Simulation summary

orthorhombic TaNbN₂(100) surface [Imm2], 7.4 Å film
functional: DFT-PBE
average DOS within approximately ±0.2 eV of the Fermi level: 0.532 states/eV per atom